Computed values

[HSE] diamond-cubic germanium in Fd3̄m, substitutional gallium atom adjacent to a substitutional phosphorus atom (GaGe–PGe), in its lowest form at each charge: hydrostatic strain-induced shift in formation energy for charge state q = 0 at ΔV/V = -1.5% = -30 meV, hydrostatic strain-induced shift in formation energy for charge state q = 0 at ΔV/V = +1.5% = 28 meV, formation energy shift for q = 0 under -2% in-plane biaxial strain on (001), energetically preferred orientation = -57 meV, formation energy shift for q = 0 under +2% in-plane biaxial strain on (001), energetically preferred orientation = 45 meV, strain-induced shift in formation energy for the lowest-energy defect orientation, uniaxial stress along [110], -1% strain, q = 0 = -13 meV, strain-induced shift in formation energy for the lowest-energy defect orientation, uniaxial stress along [110], +1% strain, q = 0 = 12 meV
[HSE] monoclinic ZrO2 in P21/c, F on O's site next to Ge on Zr's site, in its lowest form at each charge (remark: not checked against measurements): change in defect formation energy at -1.5% volumetric strain under hydrostatic deformation, charge state -1, Fermi level at the VBM = 153 meV, change in defect formation energy at +1.5% volumetric strain under hydrostatic deformation, charge state -1, Fermi level at the VBM = -137 meV, strain-induced shift in formation energy under -2% in-plane biaxial strain on (001), q = -1, EF = E_VBM = 210 meV, strain-induced shift in formation energy under +2% in-plane biaxial strain on (001), q = -1, EF = E_VBM = -224 meV, formation energy change ΔE_form at the VBM for defect charge -1 (uniaxial stress ∥ [100], -1% strain) = 75 meV, formation energy change ΔE_form at the VBM for defect charge -1 (uniaxial stress ∥ [100], +1% strain) = -78 meV
[HSE] 4H-silicon carbide in P6₃mc, boron incorporated on the silicon sublattice adjacent to carbon on the silicon site (BSi–CSi), in its lowest form at each charge (remark: not checked against measurements): change in defect formation energy at -1.5% volumetric strain under hydrostatic deformation, charge state +1, Fermi level at the VBM = -288 meV, change in defect formation energy at +1.5% volumetric strain under hydrostatic deformation, charge state +1, Fermi level at the VBM = 274 meV, strain-induced shift in formation energy under -2% in-plane biaxial strain on (001), q = +1, EF = E_VBM = -650 meV, strain-induced shift in formation energy under +2% in-plane biaxial strain on (001), q = +1, EF = E_VBM = 567 meV, formation energy at -1% strain under [100] uniaxial stress relative to the unstrained crystal, charge state +1, energetically most favourable orientation, Fermi level at the valence band maximum = -122 meV, formation energy at +1% strain under [100] uniaxial stress relative to the unstrained crystal, charge state +1, energetically most favourable orientation, Fermi level at the valence band maximum = 65 meV
[HSE] α-alumina, carbon incorporated on the oxygen sublattice adjacent to hafnium incorporated on the aluminum sublattice (CO–HfAl), in its lowest form at each charge (remark: not checked against measurements): change in defect formation energy at -1.5% volumetric strain under hydrostatic deformation, charge state +1, Fermi level at the VBM = 364 meV, change in defect formation energy at +1.5% volumetric strain under hydrostatic deformation, charge state +1, Fermi level at the VBM = -356 meV, strain-induced shift in formation energy under -2% in-plane biaxial strain on (001), q = +1, EF = E_VBM = 976 meV, strain-induced shift in formation energy under +2% in-plane biaxial strain on (001), q = +1, EF = E_VBM = -730 meV, formation energy at -1% strain under [100] uniaxial stress relative to the unstrained crystal, charge state +1, energetically most favourable orientation, Fermi level at the valence band maximum = 153 meV, formation energy at +1% strain under [100] uniaxial stress relative to the unstrained crystal, charge state +1, energetically most favourable orientation, Fermi level at the valence band maximum = -142 meV
[HSE] α-quartz silica, carbon incorporated on the oxygen sublattice adjacent to hafnium incorporated on the silicon sublattice (CO–HfSi), in its lowest form at each charge (remark: depends on the cell's size; the supercell may bias an open shell's anisotropy; not checked against measurements): change in defect formation energy at -1.5% volumetric strain under hydrostatic deformation, charge state +1, Fermi level at the VBM = 32 meV, change in defect formation energy at +1.5% volumetric strain under hydrostatic deformation, charge state +1, Fermi level at the VBM = -19 meV, strain-induced shift in formation energy under -2% in-plane biaxial strain on (001), q = +1, EF = E_VBM = 192 meV, strain-induced shift in formation energy under +2% in-plane biaxial strain on (001), q = +1, EF = E_VBM = -110 meV, formation energy at -1% strain under [100] uniaxial stress relative to the unstrained crystal, charge state +1, energetically most favourable orientation, Fermi level at the valence band maximum = -51 meV, formation energy at +1% strain under [100] uniaxial stress relative to the unstrained crystal, charge state +1, energetically most favourable orientation, Fermi level at the valence band maximum = -111 meV
[HSE] beta-Si3N4 in P63/m, C on Si's site next to Mg on Si's site, in its lowest form at each charge (remark: not checked against measurements): change in defect formation energy at -1.5% volumetric strain under hydrostatic deformation, charge state -2, Fermi level at the VBM = 118 meV, change in defect formation energy at +1.5% volumetric strain under hydrostatic deformation, charge state -2, Fermi level at the VBM = -135 meV, strain-induced shift in formation energy under -2% in-plane biaxial strain on (001), q = -2, EF = E_VBM = 254 meV, strain-induced shift in formation energy under +2% in-plane biaxial strain on (001), q = -2, EF = E_VBM = -465 meV, formation energy at -1% strain under [100] uniaxial stress relative to the unstrained crystal, charge state -2, energetically most favourable orientation, Fermi level at the valence band maximum = -75 meV, formation energy at +1% strain under [100] uniaxial stress relative to the unstrained crystal, charge state -2, energetically most favourable orientation, Fermi level at the valence band maximum = -164 meV
[HSE] wurtzite aluminum nitride, hafnium incorporated on the aluminum sublattice adjacent to a nitrogen interstitial (Hf_{Al}–Nᵢ), in its lowest form at each charge (remark: not checked against measurements): change in defect formation energy at -1.5% volumetric strain under hydrostatic deformation, charge state +1, Fermi level at the VBM = 346 meV, change in defect formation energy at +1.5% volumetric strain under hydrostatic deformation, charge state +1, Fermi level at the VBM = -344 meV, strain-induced shift in formation energy under -2% in-plane biaxial strain on (001), q = +1, EF = E_VBM = 777 meV, strain-induced shift in formation energy under +2% in-plane biaxial strain on (001), q = +1, EF = E_VBM = -729 meV, formation energy at -1% strain under [100] uniaxial stress relative to the unstrained crystal, charge state +1, energetically most favourable orientation, Fermi level at the valence band maximum = 60 meV, formation energy at +1% strain under [100] uniaxial stress relative to the unstrained crystal, charge state +1, energetically most favourable orientation, Fermi level at the valence band maximum = -170 meV
[HSE] hafnon (hafnium silicate), boron incorporated on the silicon sublattice adjacent to nitrogen incorporated on the oxygen sublattice (BSi–NO), in its lowest form at each charge (remark: the supercell may bias an open shell's anisotropy; not checked against measurements): change in defect formation energy at -1.5% volumetric strain under hydrostatic deformation, charge state -1, Fermi level at the VBM = -93 meV, change in defect formation energy at +1.5% volumetric strain under hydrostatic deformation, charge state -1, Fermi level at the VBM = 83 meV, strain-induced shift in formation energy under -2% in-plane biaxial strain on (001), q = -1, EF = E_VBM = -119 meV, strain-induced shift in formation energy under +2% in-plane biaxial strain on (001), q = -1, EF = E_VBM = 42 meV, formation energy at -1% strain under [100] uniaxial stress relative to the unstrained crystal, charge state -1, energetically most favourable orientation, Fermi level at the valence band maximum = -47 meV, formation energy at +1% strain under [100] uniaxial stress relative to the unstrained crystal, charge state -1, energetically most favourable orientation, Fermi level at the valence band maximum = -7 meV
[HSE] rhombohedral LaAlO3 in R-3c, F on O's site next to Mg on Al's site, in its lowest form at each charge (remark: rough, as the host's stress is far from linear; the supercell may bias an open shell's anisotropy; not checked against measurements): change in defect formation energy at -1.5% volumetric strain under hydrostatic deformation, charge state +1, Fermi level at the VBM = 146 meV, change in defect formation energy at +1.5% volumetric strain under hydrostatic deformation, charge state +1, Fermi level at the VBM = -149 meV, strain-induced shift in formation energy under +2% in-plane biaxial strain on (001), q = +1, EF = E_VBM = -336 meV, formation energy at -1% strain under [100] uniaxial stress relative to the unstrained crystal, charge state +1, energetically most favourable orientation, Fermi level at the valence band maximum = 126 meV, formation energy at +1% strain under [100] uniaxial stress relative to the unstrained crystal, charge state +1, energetically most favourable orientation, Fermi level at the valence band maximum = -3 meV
[HSE] cubic gallium arsenide, vanadium incorporated on the gallium sublattice, in its lowest form at each charge: hydrostatic strain-induced shift in formation energy for charge state q = 0 at ΔV/V = -1.5% = 15 meV, hydrostatic strain-induced shift in formation energy for charge state q = 0 at ΔV/V = +1.5% = -14 meV, formation energy shift for q = 0 under -2% in-plane biaxial strain on (001), energetically preferred orientation = 11 meV, formation energy shift for q = 0 under +2% in-plane biaxial strain on (001), energetically preferred orientation = -30 meV, strain-induced shift in formation energy for the lowest-energy defect orientation, uniaxial stress along [110], -1% strain, q = 0 = 4 meV, strain-induced shift in formation energy for the lowest-energy defect orientation, uniaxial stress along [110], +1% strain, q = 0 = -7 meV
[HSE] hexagonal gallium nitride, boron incorporated on the gallium sublattice adjacent to cadmium incorporated on the gallium sublattice (BGa–CdGa), in its lowest form at each charge (remark: not checked against measurements): change in defect formation energy at -1.5% volumetric strain under hydrostatic deformation, charge state -1, Fermi level at the VBM = -98 meV, change in defect formation energy at +1.5% volumetric strain under hydrostatic deformation, charge state -1, Fermi level at the VBM = 90 meV, strain-induced shift in formation energy under -2% in-plane biaxial strain on (001), q = -1, EF = E_VBM = -265 meV, strain-induced shift in formation energy under +2% in-plane biaxial strain on (001), q = -1, EF = E_VBM = 60 meV, formation energy at -1% strain under [100] uniaxial stress relative to the unstrained crystal, charge state -1, energetically most favourable orientation, Fermi level at the valence band maximum = -93 meV, formation energy at +1% strain under [100] uniaxial stress relative to the unstrained crystal, charge state -1, energetically most favourable orientation, Fermi level at the valence band maximum = -22 meV
[HSE] diamond cubic silicon in Fd3̄m, sulfur–vacancy pair (SSi–VSi), in its lowest form at each charge: change in defect formation energy at -1.5% volumetric strain under hydrostatic deformation, charge state +1, Fermi level at the VBM = -156 meV, change in defect formation energy at +1.5% volumetric strain under hydrostatic deformation, charge state +1, Fermi level at the VBM = 128 meV, ΔEf at -2% biaxial strain in the (001) plane, lowest-energy defect orientation, q = +1, EF = E_VBM = -443 meV, ΔEf at +2% biaxial strain in the (001) plane, lowest-energy defect orientation, q = +1, EF = E_VBM = 236 meV, formation energy at -1% strain under [110] uniaxial stress relative to the unstrained crystal, charge state +1, energetically most favourable orientation, Fermi level at the valence band maximum = -163 meV, formation energy at +1% strain under [110] uniaxial stress relative to the unstrained crystal, charge state +1, energetically most favourable orientation, Fermi level at the valence band maximum = 15 meV